Calculated properties

Cu (space group Fm-3m, No. 225), solute element Mg at the (111)-oriented free surface, unreconstructed, with the A step (close-packed, with a square microfacet), on the vicinal (557) surface with terraces 12.4 Å wide, one Mg per 7.6 Å of step, with Mg in place of a top-layer Cu atom in the terrace's middle by DFT-PBEsol (remark: converged only to about 0.04 eV) => work function minus that of the bare surface -0.17 eV